Within TPSS, hafnium(IV) oxide (HfO2) (Pca2_1) is found to have a formation energy of -3.60 eV/atom. Experimentally, HfO2 (monoclinic, P21/c) has a formation enthalpy of -1113 kJ/mol (298 K). Within DFT-PBEsol, magnesium tetraboride (MgB4) (Pnma) (-1.2% (100) biaxial strain) is found to have a theoretical smallest direct gap of 0.716 eV. Within GFN1-xTB (tight binding), the zirconium tungsten selenide ZrW2Se8 (P-3m1) (remark: doubtful) is found to have a harmonic mean of the directional hole effective masses of 1.404 m₀. the lanthanum copper zirconium sulfide La3CuZrS7 (P6_3) (+1.2% (10-10) biaxial strain) was studied in DFT-PBEsol, where its harmonic mean of the directional hole effective masses equals 1.197 m₀, its strain energy Es equals 1.515 meV/atom and its average of the two in-plane principal stresses (tension taken as positive) equals 0.858 GPa. Within rVV10, C17H15NO4 (P1) (-2% (001) biaxial strain) (remark: doubtful) is found to have a harmonic mean of the directional hole effective masses of 6.186 m₀. Within DFT-PBEsol, Sc6SnGeS4 (C2/m) (+1% uniaxial strain along [010]) is found to have a cell volume per atom of 18.6 Å³ per atom. the silver aluminum bismuth selenide AgAl3Bi2Se2 (P-4m2) was studied in DFT-HSE06, where its cell volume per atom equals 28.4 Å³ per atom. Within DFT-PBEsol, LiFeSe2 (I41/amd) is found to have a formation energy of -0.50 eV/atom. Lu4FeZn3 (P4/mmm) (on the lattice of Sc4FeZn3) was studied in DFT-r2SCAN, where its C33 equals 158.4 GPa, its C44 equals 80.08 GPa, its Voigt-Reuss-Hill Poisson ratio ν_VRH equals 0.313, its polycrystalline P-wave velocity equals 4.196 km s⁻¹, its transverse sound velocity vt of the polycrystalline aggregate equals 2.190 km s⁻¹ and its θD^el equals 280.6 K. Within DFT-PBEsol, Sr2Au3Ag4 intermetallic (Fmmm) is found to have a formation energy of -0.33 eV/atom. W2Mo2P5As3 (Cm) (under 3 GPa) was studied in DFT-r2SCAN, where its length of lattice vector a equals 15.23 Å, its lattice parameter b equals 3.195 Å, its lattice parameter c equals 10.16 Å, its D_calc equals 8.453 g/cm3, its avg. NN distance rNN equals 2.320 Å and its shortest bond length from As to its first coordination sphere equals 2.251 Å. TaPt6Ga intermetallic (P4/mmm) was studied in DFT-r2SCAN, where its bulk modulus B equals 253 GPa.